Calculated properties

| Compound | Space group | Theory | E_f [eV/atom] |
|---|---|---|---|
| Ru2Pt3Ag | P4/mmm, #123 | r2SCAN-L | 0.05 |